r2SCAN meta-GGA predicts that SnRu2Se2I4 in C2/m has a ρ of 6.09 g/cm3, an energy relative to competing phases of 253 meV/atom and a cohesive energy per atom of 3.05 eV/atom.
DFT (PBE) gives KNa2BN2 in I4/mmm a magnetic moment per atom of 0.00 Bohr magnetons per atom.